Task: estimate the PBEsol result for tetragonal MoNi3Al2 intermetallic in P4/mmm.
Answer: computed bandgap energy 0.00 eV

Task: estimate the PBEsol+DMFT result for tetragonal BaRuRhP2 (barium ruthenium rhodium phosphide) in I-4m2.
Answer: maximum PM-phase persistent d-shell moment 0.036 μB, largest instantaneous d-shell magnetic moment 1.453 μB and m*/m_band 1.049

Q: What does PBEsol give for D022 VAl3 (+6.75% shear strain between [100] and [001]) (remark: without LO-TO splitting)?
A: The highest optical phonon frequency at Γ is 396 1/cm.

Q: What does evGW0@r2SCAN give for triclinic SICl in P1?
A: The computed lowest direct band-gap energy E_dir is 3.394 eV.

Q: What does LDA give for Ba3HfZr2O9 in P-3m1?
A: The average volume per atom is 14.2 Å^3/atom.

Task: estimate the r2SCAN result for HfZr2RuN4 in I4/mmm.
Answer: average volume per atom 11.5 Å^3/atom

Task: estimate the PET-OMat-S (machine-learned potential) result for BaNa2Mg in Fm-3m.
Answer: B0 14 GPa

Task: estimate the r2SCAN result for chalcopyrite AgAlSe2 in I-42d (-1% uniaxial strain along [100]).
Answer: c lattice constant 10.98 Å, D_calc 4.947 g cm⁻³, average distance from each atom to its closest neighbor 2.462 Å, minimum first-shell coordination distance d_min of Ag 2.659 Å, longest Ag–neighbour distance in the first coordination sphere 2.661 Å and strain averaged over the two transverse directions 0.413 %
When unstrained AgAlSe2 (chalcopyrite, I-42d) is measured, a = 5.968, c = 10.77 Å (298 K) and the density is 5.07 g/cm³ (X-ray).

Q: What does PBEsol give for rhombohedral LiInGe2O6 in R3?
A: The average volume per atom is 9.8 Å^3/atom.

Task: estimate the HSE06 result for orthorhombic GaBN2 in Pmc2_1.
Answer: computed bandgap energy 4.96 eV

Task: estimate the vdW-DF2 result for tetragonal Pt2AgZn intermetallic in P4/mmm (at 6 GPa).
Answer: computed bandgap energy 0.00 eV

Q: What does PBEsol give for tetragonal Ti3NbNi2 intermetallic in P4/mmm?
A: The D_calc is 6.846 g cm⁻³, the average distance from each atom to its closest neighbor is 2.624 Å, the a-axis lattice constant is 3.084 Å, the c lattice constant is 9.024 Å and the mean distance between the nickel site and the 14 closest atoms is 2.792 Å.